{"compound": "La2CuAl3", "space_group": "#8", "method": "r2SCAN", "DOS within ~0.2 eV of E_F [states/eV per atom]": 0.410, "Drude ħω_p (rms average over x, y and z) [eV]": 1.852, "directionally averaged resistivity–mean free path product [10⁻¹⁶ Ω m²]": 52.89}
{"compound": "ordered TaW0.5Mo0.5", "space_group": "#225", "method": "MS2", "DOS within ~0.2 eV of E_F [states/eV per atom]": 0.664, "average v_F [10⁵ m/s]": 7.175}
{"compound": "MgHfNi2", "space_group": "#225", "method": "optB88-vdW", "DOS within ~0.2 eV of E_F [states/eV per atom]": 0.661, "average v_F [10⁵ m/s]": 5.194}
{"compound": "Sn2P2TeSe", "space_group": "Imm2", "method": "MS2", "DOS within ~0.2 eV of E_F [states/eV per atom]": 0.422}
{"compound": "Ti3LiAl2", "space_group": "#65", "method": "HSE12s", "DOS within ~0.2 eV of E_F [states/eV per atom]": 0.671}
{"compound": "YCoAl2", "space_group": "#63", "method": "optB86b-vdW", "DOS within ~0.2 eV of E_F [states/eV per atom]": 0.777}
{"compound": "ZrPt4Sn", "space_group": "#216", "system": "on the lattice of ZrNi4Sn", "method": "LDA+SOC", "DOS within ~0.2 eV of E_F [states/eV per atom]": 0.322}
{"compound": "La2NiCuC", "space_group": "#123", "method": "r2SCAN", "DOS within ~0.2 eV of E_F [states/eV per atom]": 0.795, "Drude ħω_p (rms average over x, y and z) [eV]": 4.312, "ω_p (basal plane) [eV]": 3.662, "Drude plasma frequency for light polarized along c [eV]": 5.381, "directionally averaged resistivity–mean free path product [10⁻¹⁶ Ω m²]": 11.87, "product of resistivity and electron mean free path in the ab plane [10⁻¹⁶ Ω m²]": 16.81}
{"compound": "NiAl4", "space_group": "R-3m", "method": "LDA", "DOS within ~0.2 eV of E_F [states/eV per atom]": 0.370}
{"compound": "SrCr2C2", "space_group": "#139", "system": "+0.5% biaxial strain in the (001) plane", "method": "vdW-DF-cx", "DOS within ~0.2 eV of E_F [states/eV per atom]": 0.890, "spin polarization around the Fermi energy [%]": -2.30, "largest on-site spin moment [μB]": 0.105, "E(ε) − E(0) [meV atom⁻¹]": 0.213, "mean biaxial stress (tension positive) [GPa]": 0.536}
{"compound": "CuNiSb", "space_group": "#129", "system": "on the lattice of RhNiSb", "method": "PBEsol", "DOS within ~0.2 eV of E_F [states/eV per atom]": 0.658, "Drude ħω_p (rms average over x, y and z) [eV]": 5.376, "ω_p (basal plane) [eV]": 5.261, "Drude plasma frequency for light polarized along c [eV]": 5.598, "directionally averaged resistivity–mean free path product [10⁻¹⁶ Ω m²]": 9.274, "product of resistivity and electron mean free path in the ab plane [10⁻¹⁶ Ω m²]": 9.002}
{"compound": "Pd5InSe", "space_group": "#123", "method": "PBEsol", "DOS within ~0.2 eV of E_F [states/eV per atom]": 0.489}
{"compound": "Ga3AlN2P2", "space_group": "#160", "method": "PBEsol", "DOS within ~0.2 eV of E_F [states/eV per atom]": 0.083, "Voigt–Reuss–Hill shear modulus [GPa]": 53.69, "VRH Young's modulus [GPa]": 138.7, "elastic stiffness c11 [GPa]": 177.8, "elastic stiffness c12 [GPa]": 73.87, "elastic stiffness c13 [GPa]": 61.82}
{"compound": "TaPdZn2", "space_group": "#123", "method": "PBEsol", "DOS within ~0.2 eV of E_F [states/eV per atom]": 0.387, "average v_F [10⁵ m/s]": 5.576, "Voigt–Reuss–Hill shear modulus [GPa]": 52.53, "VRH Young's modulus [GPa]": 142.8, "elastic stiffness c11 [GPa]": 249.5, "elastic stiffness c12 [GPa]": 115.2}
{"compound": "beta1-trinickel silicide", "method": "rev-vdW-DF2", "DOS within ~0.2 eV of E_F [states/eV per atom]": 0.567, "average v_F [10⁵ m/s]": 1.474}
{"compound": "La3AlO", "space_group": "#221", "method": "optB88-vdW", "DOS within ~0.2 eV of E_F [states/eV per atom]": 0.524}
{"compound": "TiAg5", "space_group": "#189", "method": "PBEsol", "DOS within ~0.2 eV of E_F [states/eV per atom]": 0.758, "Voigt–Reuss–Hill shear modulus [GPa]": 43.81, "VRH Young's modulus [GPa]": 117.8, "elastic stiffness c11 [GPa]": 204.0, "elastic stiffness c12 [GPa]": 109.7, "elastic stiffness c13 [GPa]": 75.43}
{"compound": "Zr3Pd2Zn", "space_group": "#99", "method": "MGGAC", "DOS within ~0.2 eV of E_F [states/eV per atom]": 0.779}
{"compound": "ε1-Cu3Ge", "space_group": "Pmmn", "method": "PBEsol", "DOS within ~0.2 eV of E_F [states/eV per atom]": 0.277}
{"compound": "Hf3TaCN3", "space_group": "#221", "method": "HSE06", "DOS within ~0.2 eV of E_F [states/eV per atom]": 0.259}
{"compound": "B2 PdCu", "space_group": "#221", "method": "mTASK", "DOS within ~0.2 eV of E_F [states/eV per atom]": 0.821, "average v_F [10⁵ m/s]": 3.597}
{"compound": "TiNbCSi", "space_group": "Pmm2", "method": "vdW-DF2", "DOS within ~0.2 eV of E_F [states/eV per atom]": 0.629}
{"compound": "ScZrAl", "space_group": "#107", "method": "HSE12", "DOS within ~0.2 eV of E_F [states/eV per atom]": 0.470, "average v_F [10⁵ m/s]": 4.767}
{"compound": "Zr3NbN4", "space_group": "#139", "method": "HISS", "DOS within ~0.2 eV of E_F [states/eV per atom]": 0.320}